| Formula | Symmetry | Case | Theory | Result |
|---|---|---|---|---|
| tetragonal Cr₃CuN | P4̄m2 | on the lattice of Cr3AgN | DFT-PBE | density of states within about 0.4 eV of the Fermi level 0.774 states/eV per atom; largest spin moment on one atom 2.175 μB |
| trigonal ReS₃SeW | P3m1 | - | PBE+D3(BJ) | lattice constant a 3.215 Å; lattice constant c 12.05 Å; density 8.390 g/cm³; mean distance to the nearest neighbour 2.420 Å |